First-principles data

formula & symmetry & functional & V/N [A^3/atom] \\
\hline
IrCu intermetallic & P-6m2 & SevenNet-0 (machine-learned potential) & 13.6 \\